the gas-phase reaction SeHEt → SeH2 + C2H4 / transition-state theory on PBE0-D3(BJ) (remark: not checked against measurements) / decadic logarithm of k∞ in s⁻¹ at a temperature of 200 °C: -14.7 / decadic logarithm of k∞ in s⁻¹ at a temperature of 300 °C: -9.8 / decadic logarithm of k∞ in s⁻¹ at a temperature of 400 °C: -6.4
gas-phase reaction Si(OMe)4 → SiH(OMe)3 + HCHO / transition-state theory on ωB97M-V//PBE0-D3(BJ) (remark: not checked against measurements) / decadic logarithm of k∞ in s⁻¹ at a temperature of 200 °C: -22.8 / decadic logarithm of k∞ in s⁻¹ at a temperature of 300 °C: -16.5 / decadic logarithm of k∞ in s⁻¹ at a temperature of 400 °C: -12.0